IrPt4 (I4/m) | LDA | DOS near EF (about ±0.4 eV): 1.421 states/eV per atom
RuAsSe (P21/c, #14) | PBEsol | B0: 157 GPa
AuAlSe2 (I-42d, #122) | PET-OMAD-S (machine-learned potential) | E_f: -0.4 eV atom⁻¹
TaSnSe2 (P-6m2, #187) | MS-PBEl | volume: 24 Å³ per atom
LuNbS4 (I41/a) | PBEsol (remark: doubtful: the cell is unstable against strain in DFT) | elastic stiffness c11: 102.4 GPa | elastic stiffness c12: 84.58 GPa | elastic stiffness c13: 46.81 GPa | elastic stiffness c33: 93.93 GPa | elastic stiffness c44: -3.37 GPa
L12 Pd3Sn (Pm-3m) | mBEEF | calculated band gap: 0.0 eV
La2AuAg3 (Pmm2, #25), P = 1 GPa | PBEsol (remark: without LO-TO splitting) | highest optical phonon frequency at Γ: 166 cm⁻¹
SrPbP (P4/nmm, #129) | LDA | DOS near EF (about ±0.2 eV): 0.262 states/eV per atom
HfScAg8 (P4/m) | MACE-MPA-0 (machine-learned potential) (remark: without LO-TO splitting) | highest optical phonon frequency at Γ: 179 cm⁻¹
ordered Sr0.5Ca1.5GeO4 (Pm, #6), lattice parameters set to SrCa3Sn2O8 values | r²SCAN0 | calculated band gap: 5.0 eV
ordered Ge0.6875Si0.3125 (P3m1, #156) | vdW-DF-cx (remark: doubtful: the gap is so narrow that the bands may be crossed or inverted) | calculated band gap: 0.1 eV
ClF (P21/c, #14), P = 4.5 GPa | r²SCAN+D4 | calculated minimum direct band gap: 2.460 eV